{"compound": "Si", "system": "B-Fe pair (B_Si–Fe_i), charge +1, spin 2, about Cs symmetry, nucleus: Si with 1 B at 2.10 Å and 3 Si at 2.39 Å, 4.27 Å from the atom with the most spin", "method": "r²SCAN on HSE06 geometries", "spin density integrated over the atom's Voronoi cell [electrons]": 0.025}